Li2O5Sc3 [C2/m], wavelength: 633, thickness: 200 | PBEsol | plasma energy (minimum over polarisation directions): 2.50 eV | width of the transparency window above the lowest plasmon: 2.78 eV | reflectance R at λ = 633 nm: 30 % | localised surface plasmon Q factor (−ε_1/ε_2) for 633 nm light: 0.00 | lightness index L*: 43 | a* (redness/greenness): 23
BaCd2Mg3 [P6/mmm], wavelength: 800, thickness: 10 | PBEsol | plasma energy (minimum over polarisation directions): 4.41 eV | reflectance R at λ = 800 nm: 70 % | localised surface plasmon Q factor (−ε_1/ε_2) for 800 nm light: 0.69 | lightness index L*: 86 | a* (redness/greenness): 2 | b* component in CIE L*a*b* color space: 0.00
HfTi3N4 [Pm-3m] | r2SCAN | plasma energy (minimum over polarisation directions): 7.64 eV | solar absorptance α_s (flat surface): 22 % | localised surface plasmon Q factor (−ε_1/ε_2) for 633 nm light: 4.35 | reflectance R at λ = 633 nm: 88 % | difference in reflectivity between polarization directions at a wavelength of 633 nm: 0 points | second-largest principal plasma energy ħω_p as a fraction of the largest: 1
BC5Ca [Amm2] | r2SCAN | plasma energy (minimum over polarisation directions): 2.82 eV | solar absorptance α_s (flat surface): 47 % | localised surface plasmon Q factor (−ε_1/ε_2) for 532 nm light: 0.00 | reflectance R at λ = 532 nm: 23 % | daylight transmittance at a film thickness of 10 nm: 88 %
O5Sr2Ti2 [P42/mmc], wavelength: 633, thickness: 10 | r2SCAN | plasma energy (minimum over polarisation directions): 2.08 eV | second-largest principal plasma energy ħω_p as a fraction of the largest: 1 | width of the transparency window above the lowest plasmon: 2.16 eV | reflectance R at λ = 633 nm: 7 % | localised surface plasmon Q factor (−ε_1/ε_2) for 633 nm light: 0.00 | lightness index L*: 29
YSe2S [Cmcm] | r2SCAN | plasma energy (minimum over polarisation directions): 0.32 eV | solar absorptance α_s (flat surface): 35 % | localised surface plasmon Q factor (−ε_1/ε_2) for 633 nm light: 4.20 | reflectance R at λ = 633 nm: 69 % | daylight transmittance at a film thickness of 10 nm: 75 %
CaGeHNi [P4/nmm], wavelength: 633, thickness: 10 | r2SCAN | plasma energy (minimum over polarisation directions): 1.32 eV | reflectance R at λ = 633 nm: 50 % | localised surface plasmon Q factor (−ε_1/ε_2) for 633 nm light: 0.23 | lightness index L*: 71 | a* (redness/greenness): 7 | b* component in CIE L*a*b* color space: 12
Ge2LiNi [Pbam], wavelength: 800, thickness: 10 | r2SCAN | plasma energy (minimum over polarisation directions): 2.66 eV | second-largest principal plasma energy ħω_p as a fraction of the largest: 0.98 | reflectance R at λ = 800 nm: 66 % | localised surface plasmon Q factor (−ε_1/ε_2) for 800 nm light: 0.21 | lightness index L*: 81 | a* (redness/greenness): 2
AsPtSr2 [Fm-3m] | r2SCAN | plasma energy (minimum over polarisation directions): 4.18 eV | solar absorptance α_s (flat surface): 50 % | localised surface plasmon Q factor (−ε_1/ε_2) for 633 nm light: 0.00 | reflectance R at λ = 633 nm: 22 % | daylight transmittance at a film thickness of 10 nm: 40 %
Mg2Ru2Ti [I4/mmm], wavelength: 633, thickness: 10 | PBEsol | plasma energy (minimum over polarisation directions): 3.93 eV | second-largest principal plasma energy ħω_p as a fraction of the largest: 1 | reflectance R at λ = 633 nm: 56 % | localised surface plasmon Q factor (−ε_1/ε_2) for 633 nm light: 0.00 | lightness index L*: 81 | a* (redness/greenness): -4
As2NaSn2 [R-3m] | r2SCAN | plasma energy (minimum over polarisation directions): 1.84 eV | solar absorptance α_s (flat surface): 59 % | localised surface plasmon Q factor (−ε_1/ε_2) for 555 nm light: 0.00 | reflectance R at λ = 555 nm: 40 % | daylight transmittance at a film thickness of 10 nm: 31 % | difference in reflectivity between polarization directions at a wavelength of 555 nm: 11 points
AlReO2F4 [P4/mmm] | r2SCAN+rVV10 | plasma energy (minimum over polarisation directions): 0.06 eV | solar absorptance α_s (flat surface): 38 % | localised surface plasmon Q factor (−ε_1/ε_2) for 633 nm light: 9.16 | reflectance R at λ = 633 nm: 64 % | daylight transmittance at a film thickness of 10 nm: 95 % | difference in reflectivity between polarization directions at a wavelength of 633 nm: 89 points
Li2PtSb [F-43m] | r2SCAN | plasma energy (minimum over polarisation directions): 6.18 eV | solar absorptance α_s (flat surface): 38 % | localised surface plasmon Q factor (−ε_1/ε_2) for 633 nm light: 1.34 | reflectance R at λ = 633 nm: 56 % | daylight transmittance at a film thickness of 10 nm: 79 % | difference in reflectivity between polarization directions at a wavelength of 633 nm: 0 points
AlGaPt [F-43m], wavelength: 800, thickness: 10 | PBE | plasma energy (minimum over polarisation directions): 8.00 eV | reflectance R at λ = 800 nm: 90 % | localised surface plasmon Q factor (−ε_1/ε_2) for 800 nm light: 3.21 | lightness index L*: 88 | a* (redness/greenness): -2 | b* component in CIE L*a*b* color space: 45
CHf2N3Zr2 [R-3m], wavelength: 800, thickness: 10 | PBEsol | plasma energy (minimum over polarisation directions): 6.65 eV | second-largest principal plasma energy ħω_p as a fraction of the largest: 1 | reflectance R at λ = 800 nm: 94 % | localised surface plasmon Q factor (−ε_1/ε_2) for 800 nm light: 6.34 | lightness index L*: 82 | a* (redness/greenness): 8
Ge4Li3Mg4 [P-43m] | r2SCAN | plasma energy (minimum over polarisation directions): 3.90 eV | solar absorptance α_s (flat surface): 35 % | localised surface plasmon Q factor (−ε_1/ε_2) for 300 nm light: 0.32 | reflectance R at λ = 300 nm: 50 % | daylight transmittance at a film thickness of 10 nm: 76 % | difference in reflectivity between polarization directions at a wavelength of 300 nm: 0 points
InNa2Pb [Pmmm], wavelength: 633, thickness: 10 | PBEsol | plasma energy (minimum over polarisation directions): 5.53 eV | reflectance R at λ = 633 nm: 78 % | localised surface plasmon Q factor (−ε_1/ε_2) for 633 nm light: 1.26 | lightness index L*: 92 | a* (redness/greenness): -8 | b* component in CIE L*a*b* color space: 16
AlCuMg [Imma], wavelength: 250, thickness: 10 | PBEsol | plasma energy (minimum over polarisation directions): 5.47 eV | reflectance R at λ = 250 nm: 65 % | localised surface plasmon Q factor (−ε_1/ε_2) for 250 nm light: 1.35 | lightness index L*: 90 | a* (redness/greenness): 1 | b* component in CIE L*a*b* color space: -1
AgMg2Pd [Fm-3m], wavelength: 633, thickness: 10 | PBEsol | plasma energy (minimum over polarisation directions): 8.16 eV | second-largest principal plasma energy ħω_p as a fraction of the largest: 1 | reflectance R at λ = 633 nm: 82 % | localised surface plasmon Q factor (−ε_1/ε_2) for 633 nm light: 2.68 | lightness index L*: 82 | a* (redness/greenness): 16
Cl3HfNe [P63/mmc] | r2SCAN+rVV10 | plasma energy (minimum over polarisation directions): 0.27 eV | solar absorptance α_s (flat surface): 70 % | localised surface plasmon Q factor (−ε_1/ε_2) for 633 nm light: 0.00 | reflectance R at λ = 633 nm: 35 %
NbTe [Fm-3m], wavelength: 633, thickness: 10 | PBEsol | plasma energy (minimum over polarisation directions): 4.49 eV | reflectance R at λ = 633 nm: 75 % | localised surface plasmon Q factor (−ε_1/ε_2) for 633 nm light: 1.26 | lightness index L*: 86 | a* (redness/greenness): 1 | b* component in CIE L*a*b* color space: 15
Li2RhBi [F-43m], wavelength: 633, thickness: 10 | PBEsol | plasma energy (minimum over polarisation directions): 5.99 eV | second-largest principal plasma energy ħω_p as a fraction of the largest: 1 | width of the transparency window above the lowest plasmon: 0.00 eV | reflectance R at λ = 633 nm: 51 % | localised surface plasmon Q factor (−ε_1/ε_2) for 633 nm light: 0.38 | lightness index L*: 75
ClHgK [Cmcm], wavelength: 633, thickness: 10 | r2SCAN | plasma energy (minimum over polarisation directions): 0.00 eV | width of the transparency window above the lowest plasmon: 0.19 eV | reflectance R at λ = 633 nm: 28 % | localised surface plasmon Q factor (−ε_1/ε_2) for 633 nm light: 0.00 | lightness index L*: 64 | a* (redness/greenness): -5
MgPdSn [F-43m], wavelength: 633, thickness: 10 | PBEsol | plasma energy (minimum over polarisation directions): 7.45 eV | second-largest principal plasma energy ħω_p as a fraction of the largest: 1 | width of the transparency window above the lowest plasmon: 0.00 eV | reflectance R at λ = 633 nm: 87 % | localised surface plasmon Q factor (−ε_1/ε_2) for 633 nm light: 4.00 | lightness index L*: 88